First-principles data

ordered Mg₀.₂₅Zn₀.₇₅O (#26), N substitutional on O (site 3 of 4), 1 in 16 | GGA-PBEsol (remark: doubtful: the moment doesn't fit the electron count, so bands are partly filled on this k-mesh) | net spin magnetic moment per cell: 0.875 Bohr magnetons | largest local spin magnetic moment μ_spin: 0.366 Bohr magnetons
Cs₂PtCl₂Br₂ (#25) | HSE06 | volume per atom: 41.1 Å3/atom
RaSrNiWO6 (F-43m), N substituting for O, 1 in 24 | HSE06 (remark: not the ground state; doubtful: it includes the strain energy of another functional's geometry) | ΔE_sub: 5.58 eV
La₂Pd₂Sn (100) (#127), 11.7 Å film | HSE06 (remark: doubtful: it includes the strain energy of another functional's geometry) | surface formation energy: 1.13 J m⁻²
TlGeSbBr₆ (#149) | r²SCAN | lattice parameter along the a axis: 7.218 Å | cell length c: 7.256 Å
SrCu2Si2 (I4/mmm), Li substituting for Cu, 1 in 10 | PET-MAD-S 1.6 (machine-learned potential) | ΔE_sub: 0.01 eV
Pt₃Cu₄ (001) (#12), 12.2 Å film | r²SCAN | WF: 4.80 eV
Cu3Au-type TiIr₃ (111), 4.4 Å film | GGA-PBEsol | surface formation energy: 2.72 J m⁻²
ordered Mg₀.₅Zn₀.₅O (#113), neutral vacant O site (next to 1 Mg and 3 Zn), 32-atom cell, from the pure elements | HSE06 | E_form: 4.50 eV
Co4NiAl5 (P4/mmm) | MACE-MPA-0 (machine-learned potential) (remark: without LO-TO splitting) | highest-frequency Γ mode without LO–TO splitting: 366 1/cm
ordered Mg₀.₂Cd₀.₈O (100) (#82), 15.7 Å film | HSE06 | E_vac − E_CBM: 5.49 eV
IrRhCoNi (112̄0) (#160), 3.9 Å film | HSE06 | DOS within ~0.2 eV of EF: 0.349 states/eV per atom | electron spin polarization in an energy window around EF: 4.74 % | largest local spin magnetic moment μ_spin: 2.286 Bohr magnetons
BaNi4Ga6 (P-6m2), neutral Ba-on-Ga antisite (11-fold site), 33-atom cell, from the pure elements | r2SCAN+rVV10 | E_form: 2.80 eV
Ag₂SnSe₂Te (010) (#36), 7.5 Å film | r2SCAN+SOC (remark: doubtful: it includes the strain energy of another functional's geometry) | surface formation energy: 0.14 J m⁻²
LaIrGeN (100) (#129), 8.1 Å film | GGA-PBEsol | DOS within ~0.2 eV of EF: 0.304 states/eV per atom
Mg2PbS3 (P-3m1) | HLE17 | hole effective mass mh* harmonically averaged over directions: 0.509 m_e
YScMn2CSi2 (Cm), (010) surface, 9.2 Å film | HSE06 (remark: doubtful: it includes the strain energy of another functional's geometry) | surface formation energy: 1.62 J m⁻²
ScZn₂Ga (#123), neutral Sc on the Zn site, 32-atom cell | GGA-PBEsol | DOS within ~0.4 eV of EF: 0.562 states/eV per atom
Mg₂Pd₄AuBi (#166) | PET-OMat-S (machine-learned potential) | ΔHf: -0.49 eV/atom
ordered In₀.₆₂₅Ga₀.₃₇₅Te (#139), neutral In on the Te site (next to 1 Ga and 5 In), 32-atom cell | BLYP | DOS within ~0.4 eV of EF: 0.418 states/eV per atom
CsCuC2 (P42/mmc), neutral C vacancy, 32-atom cell | r2SCAN+D3(BJ)-ATM (remark: doubtful: differences from other cells or methods may come from unequal k-meshes, smearings or other settings) | largest local spin magnetic moment μ_spin: 1.073 Bohr magnetons
VZnHgGa (Pmmm) | r²SCAN | compression modulus: 125 GPa
MgRuO₄ (#13) | r²SCAN | ΔHf: -1.57 eV/atom
GaB₃N₃P (112̄0) (#156), 4.3 Å film | optPBE-vdW | calculated energy gap: 0.51 eV